{"compound": "Hf2Al2Si2C5", "space_group": "R3m", "system": "neutral antisite silicon on the aluminum sublattice (3-fold site), calculated in a cell of 44 atoms", "method": "r2SCAN meta-GGA", "mean outward displacement of first-shell atoms from the defect site [Å]": -0.086, "largest displacement of a host atom [Å]": 0.103}
{"compound": "TaMoN", "space_group": "P4/nmm", "system": "(110) facet, slab thickness = 4.3 Å", "method": "r2SCAN+SOC", "E_surf [J m⁻²]": 2.42}
{"compound": "Pt2SnBi", "space_group": "Pmmn", "system": "(100) facet, slab thickness = 8.4 Å", "method": "r2SCAN meta-GGA", "workfunction [eV]": 4.47}
{"compound": "Cr23C6", "space_group": "Fm-3m", "system": "substitutional cadmium on the chromium site (4-fold site), site fraction 1/23", "method": "HSE06 hybrid DFT", "DOS near EF (about ±0.4 eV) [states/eV per atom]": 0.564}
{"compound": "SrPtAs", "system": "thin (11-20)-oriented layer, ca. 11 Å thick, in the ordered crystal's own setting", "method": "DFT-LDA", "workfunction [eV]": 3.99}
{"compound": "Tl2Cu2ZrS4", "space_group": "C2/m", "system": "(010) facet, slab thickness = 3.7 Å", "method": "PET-MAD-S 1.6 (machine-learned potential)", "E_surf [J m⁻²]": 0.36}
{"compound": "Ti4NbAl5", "space_group": "Cm", "system": "neutral vacancy on the aluminum sublattice (next to 5 Al and 7 Ti), supercell size: 30 atoms, reference: pure elements", "method": "DFT (PBEsol)", "formation enthalpy [eV]": 2.66}
{"compound": "ZrTaC2", "space_group": "C2/m", "system": "neutral vacancy on the tantalum sublattice, calculated in a cell of 32 atoms", "method": "DFT (PBEsol)", "mean outward displacement of first-shell atoms from the defect site [Å]": 0.109, "largest displacement of a host atom [Å]": 0.162}
{"compound": "WCo2Ni", "space_group": "I4/mmm", "system": "(100) facet, slab thickness = 9.0 Å", "method": "TM", "DOS near EF (about ±0.2 eV) [states/eV per atom]": 1.382}
{"compound": "ScNbC2", "space_group": "P6_3/mmc", "method": "r2SCAN meta-GGA", "unit-cell edge length a [Å]": 3.228, "unit-cell parameter c [Å]": 10.44, "density [g/cm^3]": 5.708, "mean nearest-neighbour distance [Å]": 2.256, "separation of the closest pair of atoms [Å]": 2.237}
{"compound": "Zr3CuAl3Si2", "space_group": "P31m", "system": "neutral antisite zirconium on the copper sublattice, calculated in a cell of 54 atoms", "method": "WC", "DOS near EF (about ±0.4 eV) [states/eV per atom]": 0.510}
{"compound": "SrLa4Ag5", "space_group": "P4/mmm", "system": "(110) facet, slab thickness = 8.0 Å", "method": "HISS", "DOS near EF (about ±0.2 eV) [states/eV per atom]": 0.762}